Calculations on Ag2MnSbS4 (Pmn21) with r²SCAN yield a fractional change in magnetic moment per fractional change in volume of 0.79. With r²SCAN, we obtain for Ti2TaMn3 (P4/mmm) a fractional change in magnetic moment per fractional change in volume of 2.33.